Calculated properties

We ran optB86b-vdW on W3Ta [No. 71] and found that its computed VBM–CBM gap is 0.0 eV. We ran r²SCAN on BiMnS2Cl [No. 62] (remark: not the ground state) and found that its computed VBM–CBM gap is 1.5 eV. When a neutral H interstitial in Ba5Pd2Sn [Fmmm] (32-atom cell) is calculated with r²SCAN (remark: doubtful: the moment doesn't fit the electron count, so bands are partly filled on this k-mesh), the total spin moment per cell is 1.681 μ_B and the highest spin moment of any atom is 0.061 μ_B. We ran HSE on a neutral Fe-site vacancy (VFe) (site 3 of 3) in Fe3NbLi4O12 [No. 3] (40-atom cell, from the pure elements) (remark: not the ground state; doubtful: it includes the strain energy of another functional's geometry) and found that its formation energy is 11.8 eV. When a substitutional N impurity at the O site (NO) (site 2 of 3) in PbTiSr2O6 [No. 14] (1 in 24) is calculated with r²SCAN, the total spin moment per cell is 1 μ_B and the highest spin moment of any atom is 0.716 μ_B. When Mg3CdZn2Te6 [Cm] is calculated with r2SCAN+D3(BJ), the computed widest gap in the density of states around EF is 2.033 eV and the computed HOMO-LUMO gap is 2.033 eV. When a substitutional Mo impurity at the Nb site (MoNb) (site 1 of 2) in Nb3S4 [No. 164] (1 in 12) is calculated with optB88-vdW, the DOS within ~0.4 eV of EF is 0.351 states/eV per atom. We ran GGA-PBEsol on a thin film exposing the (0001) face of HfSi2 (about 11 Å thick, with V for the outermost Hf) and found that its mean nearest-neighbor separation is 2.519 Å, its thickness between the outermost atoms is 8.859 Å and its distance from a substituent to the closest unsubstituted atom of the slab is 2.437 Å. When a substitutional Ge impurity at the Te site (GeTe) in wurtzite MgTe [No. 186] (1 in 18) is calculated with r2SCAN+rVV10, the computed widest gap in the density of states around EF is 1.566 eV and the computed HOMO-LUMO gap is 0.000 eV. In experiments on undoped MgTe (β, wurtzite, P63mc), the band gap is 3.49 eV (direct). When NiRb3O2 [No. 92] is calculated with B1WC, the computed widest gap in the density of states around EF is 2.221 eV, the computed HOMO-LUMO gap is 2.221 eV and the highest spin moment of any atom is 0.875 μ_B. We ran HSE on a substitutional Sn impurity at the Ge site (SnGe) in Ti4GeN2 [No. 63] (1 in 6) and found that its substitution energy E_sub is 1.6 eV. We ran HSE on Zn2AuPd6 [No. 69] and found that its DOS within ~0.2 eV of EF is 0.309 states/eV per atom. We ran r2SCAN+SOC on the (001) surface of TiW2 [I4/mmm] (9.5 Å film) and found that its work function Φ is 4.0 eV. When a substitutional Hg impurity at the Cd site (HgCd) (site 2 of 2) in ordered Mg0.5Cd0.25Zn0.25S [No. 156] (1 in 6) is calculated with DSH, the computed widest gap in the density of states around EF is 3.414 eV and the computed HOMO-LUMO gap is 3.414 eV. When ordered PtSSe0.5Te0.5 [No. 10] is calculated with rVV10, the DOS within ~0.4 eV of EF is 0.296 states/eV per atom. We ran r²SCAN on the (100) SnZn2Au8 surface [No. 12] (21.2 Å film) and found that its work function Φ is 4.8 eV. When the (001) Zr2BN surface [No. 63] (4.8 Å film) is calculated with r2SCAN+SOC, the work function Φ is 3.3 eV. When a neutral Se vacancy (site 3 of 3) in CdSe [R3m] (42-atom cell) is calculated with HISS, the computed widest gap in the density of states around EF is 2.468 eV and the computed HOMO-LUMO gap is 2.468 eV. In experiments on undoped CdSe (P63mc), the band gap is 1.73 eV (bulk). When a substitutional Cd impurity at the Al site (CdAl) (site 1 of 4) in ordered In0.2Al0.8P0.4As0.6 [No. 44] (1 in 12) is calculated with mBEEF (remark: doubtful: it includes the strain energy of another functional's geometry), the substitution energy E_sub is 2.0 eV. We ran GGA-PBEsol on a neutral Sr-site vacancy (VSr) (site 3 of 3) in Au3Sr7 [No. 186] (40-atom cell) and found that its DOS within ~0.4 eV of EF is 0.772 states/eV per atom. We ran HSE on a neutral Cu-site vacancy (VCu) in CuIr2Ta [No. 139] (32-atom cell, from the pure elements) (remark: doubtful: it includes the strain energy of another functional's geometry) and found that its formation energy is 1.9 eV. We ran r²SCAN on the (100) β-ZrSi surface (11.2 Å film) and found that its work function Φ is 4.0 eV. When a neutral B interstitial in BaCa3Pd [Pm-3m] (40-atom cell, from the pure elements) is calculated with SevenNet-0 (machine-learned potential), the formation energy is 1.3 eV. When the (110) MnP-type PdGe surface (6.1 Å film) is calculated with GGA-PBEsol, the work function Φ is 4.6 eV.